A 2D sheet of WSSe [Cm] (1 layer thick) was studied in PBE+D3(BJ), where its mean nearest-neighbour distance equals 2.450 Å, its distance between the outermost atomic planes equals 3.405 Å, its unit-cell edge length a equals 3.222 Å and its unit-cell parameter b equals 5.572 Å.
Within DFT-PBEsol, a (110)-oriented YNbPd surface [I4mm] (9.1 Å thick layer) is found to have a mean nearest-neighbour distance of 2.653 Å, a separation of the film's two opposite outermost atomic planes of 7.792 Å and a separation of the closest pair of atoms of 2.454 Å.
Within DFT-PBEsol, a (110) film of GaBi (about 9 Å thick, with Sb for the outermost Bi) is found to have a mean nearest-neighbour distance of 2.684 Å, a distance between the outermost atomic planes of 7.102 Å and a minimum distance d$_{min}$ from a substitution site to any atom in the rest of the slab of 2.667 Å.
a (10-10)-oriented HfTi$_2$C$_3$ surface [P-3m1] (5.5 Å thick layer) was studied in DFT-PBE, where its mean nearest-neighbour distance equals 2.024 Å, its separation of the film's two opposite outermost atomic planes equals 4.257 Å and its separation of the closest pair of atoms equals 1.991 Å.